Computed values

## reaction CH₃CH₂OH* + I* → CH₃CH₂O* + HI* on the Mo(110) surface
harmonic transition-state theory on rev-vdW-DF2 results
remark: this method missed its lab check on barriers
log10 of the forward rate constant in s⁻¹ (200 °C, per site at unit coverages): 1.5
log10 of the forward rate constant in s⁻¹ (300 °C, per site at unit coverages): 3.5
log10 of the forward rate constant in s⁻¹ (400 °C, per site at unit coverages): 4.9
log10 of the backward rate constant in s⁻¹ (300 °C, per site at unit coverages): 9.6

## the reaction CH3C(CH)C(CH2)CH3* → CH3C(CH)C(CH)CH3* + H* on Ru(10-11)
harmonic transition-state theory on RPBE//rev-vdW-DF2 results
log10 of the forward rate constant in s⁻¹ (200 °C): 10.8
log10 of the forward rate constant in s⁻¹ (300 °C): 11.2
log10 of the forward rate constant in s⁻¹ (400 °C): 11.5
log10 of the backward rate constant in s⁻¹ (300 °C, per site at unit coverages): 5.7